Compound & System & Functional & Remark & Result \\
\hline
amorphous In2O3 & In atom (bonded to 5 O at 2.02 to 2.29 Å), defect-free, quenched sample 3 & r2SCAN & such values missed their lab check, which had only other elements; a learned potential made the glass & indium-115 quadrupolar coupling C_Q 307 MHz; asymmetry parameter η of the electric field gradient tensor 0.80 \\
clean Si0.5Ge0.5(001)-(2×1) strained to Si (−2.0%) & reaction SiH2Cl2(g) → SiHCl2* + H* (dissociative adsorption) at the two atoms of one dimer (bare Si and bare Si), 2.36 nm² cell & HSE06-D3(BJ)//r2SCAN+rVV10 & not checked against measurements; one random arrangement of the alloy & adsorption energy before reaction (negative if bound) -0.63 eV; E_rxn (product vs. separated reactants) -2.45 eV \\
simulation model 2 of a non-crystalline HfO2 layer over non-crystalline SiO2 & Hf atom (bonded to 5 O at 1.95 to 2.10 Å; 6.1 Å into the amorphous HfO2 from the interface) in a stack & HSE06 ΔSCF & atoms' shifts narrowly missed their lab check; one small model of the interface; the frozen core made Hf's shifts 21% too large in test molecules & E_B − ⟨E_B⟩ for Hf 4f (average taken inside the amorphous HfO2) -0.45 eV \\
ferroelectric orthorhombic ZrO2 & Ag_Zr & HSE06 & less sure for a partly filled d or f shell; the host's gap may be too narrow & (+/0) CTL above the VBM 0.62 eV; (+/0) CTL below the CBM 4.91 eV; (0/−) CTL above the VBM 1.10 eV; (0/−) CTL below the CBM 4.43 eV; (−/2−) CTL above the VBM 1.73 eV; (−/2−) CTL below the CBM 3.80 eV \\
hydroxylated alpha-phase Al2O3 (0001) with 15.3 × 10¹⁴ bridging OH groups per cm² & C atom (in C4H10Al; bonded to 2 H, C and Al; one of 2 alike) of the adsorbed product of the step O-H* + AlEt3 → O-AlEt2* + C2H6, coverage 0.73 per nm² & PBEsol ΔSCF on r2SCAN+rVV10 geometries & its lab check passed, but had no case like this; the product may have lower forms & C 1s core-level binding energy (CLBE, from the surface's pre-adsorption vacuum level, aligned to one measured peak) 287.74 eV \\
Mo(110), with half a layer of O in threefold hollows (2×1) & C atom (in C2H5O; bonded to 3 H and C) of reacted Si(OEt)4 (split into C6H15O3Si (on Mo and O) and C2H5O (on Mo)), coverage 0.89 per nm² & PBEsol ΔSCF on r2SCAN+rVV10 geometries & its lab check passed, but had no case like this; other products may be lower & C 1s core-level binding energy relative to E_F (calibrated against one experimental peak) 284.90 eV \\
isolated system of one neutral cadmium atom and one neutral gold atom & lowest electronic state found, head-on collision, by centre-of-mass energy & scalar-relativistic r2SCAN & not checked against measurements & classical turning point at 1000 eV 0.754 Å; classical turning point at 3000 eV 0.555 Å \\
polar dissociation of an isolated COCl2 molecule to ClCO⁺ and Cl⁻ by electron impact & - & CCSD(T)//ωB97X-D3(BJ) & not checked against measurements & reaction threshold energy from thermochemistry at 0 K 8.02 eV \\